Simulation summary

Within DFT (PBE), CoCO3 (space group R-3c) (-1.5% uniaxial strain along [0001]) is found to have a calculated minimum direct band gap of 0.623 eV.